When MgO$_{2}$Sn (I4mm) is calculated with HSE06+D3(BJ), the calculated electronic band gap is 3.05 eV.
We ran r2SCAN+D3(BJ) on C$_{8}$H$_{12}$ (C2/c) (at 4 GPa) and found that its hole eff. mass (directional harmonic avg.) is 4.209 m0.
When Co$_{2}$Ni$_{4}$PdRu (P$\bar{4}$m2) is calculated with LDA, the calculated electronic band gap is 0.00 eV.
When C$_{3}$N$_{2}$NbTi$_{4}$ (R$\bar{3}$m) is calculated with OFR2 (remark: doubtful: it includes the strain energy of another functional's geometry), the E$_{form}$ is -1.38 eV per atom.